Simulation summary

formula & symmetry & case & functional & remark & formation energy E$_{f}$ [eV] \\
\hline
Co$_{2}$RuTa & I4/mmm, no. 139 & V$_{\mathrm{Ru}}$ (q = 0), 32-atom cell, from the pure elements & r²SCAN+SOC & doubtful: it includes the strain energy of another functional's geometry & 2.26 \\
ordered In$_{2.5}$Al$_{0.5}$NAs$_{2}$ & P3m1, no. 156 & H$_{\mathrm{i}}$ (q = 0), 36-atom cell, from the pure elements & PET-OMAD-S (machine-learned potential) & - & -0.73 \\
Ge5Si9C2 & Pmm2 & neutral Cu interstitial, 32-atom cell, from the pure elements & DFT-HSE06 & doubtful: it includes the strain energy of another functional's geometry & 1.83 \\
ScInAl2N4 & P3m1 & neutral Li interstitial, 32-atom cell, from the pure elements & SevenNet-0 (machine-learned potential) & - & -0.08 \\
SnPbLi$_{2}$S$_{2}$Se$_{2}$ & C2, no. 5 & V$_{\mathrm{S}}$ (q = 0), 32-atom cell, from the pure elements & DFT-r2SCAN & - & 1.59 \\
Ca2Pt4ZnSi3 & P-4m2 & neutral Pt vacancy (site 1 of 3), 40-atom cell, from the pure elements & DFT-PBEsol & - & 1.78 \\
Ca3Au4Zn2In2 & P-3m1 & neutral In-on-Au antisite (3-fold site), 33-atom cell, from the pure elements & DFT-PBEsol & - & 0.63 \\
ZrNiCuZn & F-43m & neutral Ni vacancy, 32-atom cell, from the pure elements & DFT-PBEsol & - & 1.00 \\
Al$_{3}$Ni$_{3}$PtCo & Pm, no. 6 & V$_{\mathrm{Al}}$ (q = 0) (site 2 of 3), 24-atom cell, from the pure elements & DFT-r2SCAN & - & 3.18 \\
Zr$_{3}$Li & I4/mmm, no. 139 & Li$_{\mathrm{Zr}}$ (q = 0) (site 2 of 2), 32-atom cell, Zr-rich & DFT-HSE06 & doubtful: it includes the strain energy of another functional's geometry & -0.30 \\
Mg2AlBiO6 & R3 & neutral Bi vacancy, 40-atom cell, from the pure elements & SevenNet-0 (machine-learned potential) & - & 7.78 \\
IrRhIn2 & P4/mmm & neutral In-on-Rh antisite, 32-atom cell, from the pure elements & PET-MAD-S 1.6 (machine-learned potential) & - & 2.03 \\
Cu$_{4}$Rh & I4/m, no. 87 & V$_{\mathrm{Rh}}$ (q = 0), 30-atom cell, Rh-rich & DFT-r2SCAN & - & 0.82 \\
SnBaO$_{3}$ & P4/mmm, no. 123 & V$_{\mathrm{O}}$ (q = 0) (site 2 of 2), under -3% of biaxial strain in the (001) plane, 30-atom cell, from the pure elements & r²SCAN+D3(BJ) & doubtful: it includes the strain energy of another functional's geometry & 5.04 \\
SnIn$_{4}$Ag$_{3}$Sr$_{2}$ & P$\bar{4}$m2, no. 115 & V$_{\mathrm{Ag}}$ (q = 0) (5-fold site), 30-atom cell, from the pure elements & DFT-PBEsol & - & 0.78 \\
Al$_{3}$CuRh$_{4}$ & R$\bar{3}$m, no. 166 & V$_{\mathrm{Cu}}$ (q = 0), 32-atom cell, from the pure elements & DFT-r2SCAN & - & 1.36 \\
Ge$_{10}$Si$_{5}$C & P1, no. 1 & V$_{\mathrm{Ge}}$ (q = 0) (site 5 of 10), 32-atom cell, from the pure elements & r²SCAN+D3(BJ) & - & 2.64 \\
Ga3PAs2 & C2221 & neutral As-on-Ga antisite (next to 2 As and 2 P), 24-atom cell, from the pure elements & r²SCAN+D3(BJ) & doubtful: it includes the strain energy of another functional's geometry & 2.60 \\
La3Rh9P2 & P-3m1 & neutral La vacancy (site 2 of 2), 28-atom cell, from the pure elements & r²SCAN+SOC & doubtful: it includes the strain energy of another functional's geometry & 6.03 \\
Al$_{5}$Co$_{4}$Ir & Cmmm, no. 65 & Co$_{\mathrm{Al}}$ (q = 0) (next to 6 Al, 6 Co and 2 Ir), 40-atom cell, from the pure elements & mBEEF & doubtful: it includes the strain energy of another functional's geometry & 1.40 \\
AgSr$_{5}$O$_{6}$ & C2/m, no. 12 & V$_{\mathrm{O}}$ (q = 0) (site 1 of 2), 36-atom cell, from the pure elements & DFT-HSE06 & doubtful: it includes the strain energy of another functional's geometry & 0.91 \\
Pb$_{6}$SSe$_{4}$Te & P1, no. 1 & Te$_{\mathrm{Se}}$ (q = 0) (site 4 of 4), 36-atom cell, from the pure elements & MACE-MPA-0 (machine-learned potential) & - & 0.38 \\
Pt$_{3}$Y$_{8}$PSe$_{4}$ & R$\bar{3}$m, no. 166 & P$_{\mathrm{Pt}}$ (q = 0), 32-atom cell, from the pure elements & optPBE-vdW & doubtful: it includes the strain energy of another functional's geometry & -1.37 \\
NbWAlC & P-3m1 & neutral Al-on-Nb antisite, 32-atom cell, from the pure elements & PET-OMat-S (machine-learned potential) & - & 1.67 \\
AuK$_{3}$Se$_{2}$ & R$\bar{3}$c, no. 167 & Se$_{\mathrm{Au}}$ (q = 0), 24-atom cell, from the pure elements & MACE-MPA-0 (machine-learned potential) & - & 0.21 \\
ZnCuPt$_{2}$ & I4/mmm, no. 139 & V$_{\mathrm{Pt}}$ (q = 0), 32-atom cell, from the pure elements & PET-OMAD-S (machine-learned potential) & - & 1.42 \\
Mo$_{2}$TiSi$_{2}$C$_{5}$ & R3m, no. 160 & V$_{\mathrm{Ti}}$ (q = 0), 40-atom cell, from the pure elements & r²SCAN+SOC & - & 5.25 \\
In$_{2}$PtHf$_{6}$ & P$\bar{6}$2m, no. 189 & Pt$_{\mathrm{In}}$ (q = 0), 27-atom cell, from the pure elements & DFT-r2SCAN & - & -1.13 \\
SnSi$_{6}$ & Cm, no. 8 & Si$_{\mathrm{Sn}}$ (q = 0) (site 1 of 2), 42-atom cell, Sn-rich & DFT-PBEsol & - & -0.77 \\
Ga$_{5}$HfMg$_{2}$ & P$\bar{1}$, no. 2 & V$_{\mathrm{Hf}}$ (q = 0), 32-atom cell, from the pure elements & DFT-r2SCAN & doubtful & 1.76 \\
PbScIO$_{6}$ & P312, no. 149 & Cu$_{\mathrm{i}}$ (q = 0), 27-atom cell, from the pure elements & DFT-PBEsol & doubtful: two programs disagree under PBEsol & 0.96 \\
NbMo$_{2}$VSe$_{8}$ & P$\bar{6}$m2, no. 187 & v$_{\mathrm{Mo}}$ (q = 0), 36-atom cell, from the pure elements & rVV10 & - & 4.57 \\